Simulation summary

crystal; space group; case; method; remark; result; lab value
monoclinic TlNa₂As; P2₁/m; -; r²SCAN+D4; -; directionally averaged hole effective mass (harmonic mean) 0.914 m0; -
cubic GaFe₃; Pm-3n; Fe-site Cr, 1 in 24; r²SCAN; doubtful; substitutional energy 0.42 eV; -
orthorhombic Hg₃CdSTe₃; Amm2; -; LDA; -; ΔE_f -0.21 eV atom⁻¹; -
(001)-oriented monoclinic MoCs₂O₂S₂ surface; C2/c; 13.1 Å film; HSE; -; electron affinity 2.69 eV; -
Ruddlesden-Popper Cd₂Rb₃Cl₇; -; -; HISS+SOC; -; effective mass of electrons 0.44 m0; -
L12 FePt3; Pm-3m; -; HSE; not the ground state; "DOS within ~0.4 eV of E_F 0.363 states/eV per atom; near-E_F spin polarization -24.42 %; max. atomic spin moment m_s 3.851 μB"; ordered moment = 3.3 μB (Cu3Au type, for Fe, atomically ordered, neutron diffraction)
hexagonal Al₂Cu₃Ti; P6₃/mmc; Al-site In, 1 in 12; r²SCAN+SOC; -; DOS within ~0.4 eV of E_F 0.445 states/eV per atom; -
monoclinic Bi₃CoMn₂S₆; C2/m; -; optB86b-vdW; doubtful: it includes the strain energy of another functional's geometry; ΔE_f -0.51 eV atom⁻¹; -